Computed values

compound & system & method & remark & quadrupole coupling C_Q of ⁶⁷Zn [MHz] & field-gradient asymmetry η \\
\hline
low-density amorphous InGaZnO$_{4}$ (5.24 g/cm³) & Zn atom (bonded to 5 O; to 4 O without the defect; 3.48 Å from the defect) at an O vacancy (charge +2; the missing O was bonded to 1 Ga and 2 Zn; nearest metals Zn at 2.1 Å, Zn at 3.1 Å, Zn at 3.3 Å, Zn at 3.4 Å and In at 3.4 Å) & DFT-r2SCAN & such values missed their lab check; a learned potential made the glass; includes a lasting rearrangement of the glass & -13.5 & 0.43 \\